First-principles data

Hf7N8 (R-3m) / r2SCAN+rVV10 / net spin moment: 0.0 μ_B/atom
monoclinic Co3Mn5B32 (P2/m) / r2SCAN / cell volume per atom: 7 Å³/atom
Sc2GaSi2 (P4/mbm), (210) surface / r2SCAN / vacuum work function: 4.3 eV
monoclinic Sc2ZnGeS6 (P21/c) / HSE06 / theoretical direct band gap: 2.79 eV / theoretical E_gap with SO coupling: 2.77 eV
CsNb16V9Cr12Si6Sb2 (P-6m2) / r2SCAN / cell volume per atom: 16 Å³/atom
monoclinic ZnCd2Te3 (22-1) surface (Cc) / r2SCAN+rVV10 / surface energy per unit area: 0.5 J/m²
trigonal Re4MnNi4As2TeO28 (P312) / r2SCAN+U+rVV10 / modulus of elasticity in shear: 44 GPa / Young's modulus (Y): 108 GPa
hexagonal CoCrP (11-21) surface (P-62m) / RPBE (remark: on the CoP side of (11−21), next to Co and Cr) / RPBE dissociative adsorption energy of N2 (adjacent fragments): -1.55 eV
monoclinic Al2Te3 (Cc) / r2SCAN / modulus of elasticity in shear: 18 GPa / Young's modulus (Y): 43 GPa
triclinic MoY7Si8O28 (001) surface (P1) / r2SCAN / surface energy per unit area: 1.1 J/m²
cubic Zn3MgO4 (P-43m) / r2SCAN / high-frequency dielectric constant ε∞ (r2SCAN): 3.86
trigonal Ge3SiO8 (P3221) / HSE06 / theoretical band-gap energy: 5.8 eV